{"compound": "elemental silicon (Si)", "space_group": "Fd-3m, cubic", "system": "knocked-on silicon atom, 144-atom simulation box at 0 K, one trajectory at recoil energy 24.8 eV, 4 bonded Si neighbours, knock-on along [0.29 0 -1] at 44° to the direction towards one of them, Si atom 4.3 Å forward along the recoil axis and 1.4 Å off it", "method": "r2SCAN molecular dynamics", "potential energy relative to the perfect crystal at 36.24 fs [eV]": 11.88, "potential energy relative to the perfect crystal at 55.14 fs [eV]": 14.09, "potential energy relative to the perfect crystal at 82.2 fs [eV]": 18.74}